First-principles data

When N diffusion along the Σ5 (001) twist grain boundary in fcc Cu is calculated with PBEsol (remark: the same calculation in r2SCAN missed its lab check), the solute segregation energy from the preferred site in bulk copper (negative for binding) is -0.67 eV.